Simulation summary

BiSn (space group Cmce, orthorhombic)
functional: PBE
volume per atom: 30.2 Å³/atom